| crystal | system | method | remark | reaction energy of the ligand's uptake [eV] |
|---|---|---|---|---|
| β-ZrF₄ (100) surface | reaction Zr* + F* + Hacac(g) → Zr(acac)* + HF(g) at a top Zr atom (originally bonded to 6 F), lateral cell area of 1.54 nm² | rev-vdW-DF2//r²SCAN+rVV10 | not checked against measurements | -0.87 |
| amorphous Al₂O₃ with 7.2 F/nm² | reaction Al* + F* + SiCl4(g) → AlCl* + SiFCl3(g) at a top Al atom (originally bonded to 2 O and 2 F), lateral cell area of 1.11 nm² | rev-vdW-DF2//r²SCAN+rVV10 | not checked against measurements; one patch of a glass that a learned potential made; the surface is metastable, as it has a lower form | -0.23 |
| GaF₃(011̄2) plus one GaF₃ unit | reaction Ga* + F* + Sn(acac)2(g) → Ga(acac)* + SnF(acac)(g) at the added Ga atom (originally bonded to 6 F), lateral cell area of 2.01 nm² | rev-vdW-DF2//r²SCAN+rVV10 | not checked against measurements | -0.95 |
| bare a-HfO₂ slab | reaction Hf* + Hhfac(g) → Hf(hfac)* + H* (on O) at a top Hf atom (originally bonded to 5 O), lateral cell area of 1.19 nm² | r²SCAN+rVV10 | not checked against measurements; one patch of a glass that a learned potential made | -3.40 |
| HfF4(100) | reaction Hf* + F* + HCOOH(g) → Hf(HCOO)* + HF(g) at a top Hf atom (originally bonded to 6 F), 1.52 nm² cell | RPBE//r²SCAN+rVV10 | not checked against measurements | 0.35 |
| ZnO(101̄0) (wurtzite, P6_3mc, bare surface) | reaction ZnCl2* + TMEDA(g) → ZnCl2(TMEDA)* (TMEDA = tetramethylethylenediamine) at a top Zn atom (originally bonded to 3 O), lateral cell area of 1.34 nm² | HSE06-D3(BJ)//r²SCAN+rVV10 | not checked against measurements; a state may be metastable | -1.78 |
| F-covered monoclinic ZrO₂(1̄11), 18.0 F atoms/nm² | reaction Zr(hfac)* + F* + Hhfac(g) → Zr(hfac)2* + HF(g) at a top Zr atom (originally bonded to already come out onto the surface, 6.4 Å from its site, and has 6 F), rebuilt surface geometry, in-plane cell area 1.33 nm² | r²SCAN+rVV10 | not checked against measurements; crowded by its periodic images; the surface has many rebuilt forms, and lower ones may exist; the surface is metastable, as it has a lower form | -0.59 |
| (112̄0) face of alpha-AlF₃ | reaction Al* + F* + Al(CH3)3(g) → Al(CH3)* + AlF(CH3)2(g) at a top Al atom (originally bonded to 5 F), lateral cell area of 1.39 nm² | ωB97M-V//r²SCAN+rVV10 | not checked against measurements | -0.34 |